Simulation summary

According to r2SCAN + spin-orbit coupling, conduction-band electrons in MgB<sub>2</sub>C<sub>2</sub> (space group Pnnm) has a maximum power factor per unit relaxation time (PF/τ) at room temperature of 18 ×10¹⁰ W/(m K² s), a maximum power factor per unit relaxation time (PF/τ) at 600 K of 69 ×10¹⁰ W/(m K² s) and a maximum power factor per unit relaxation time (PF/τ) at 900 K of 120 ×10¹⁰ W/(m K² s).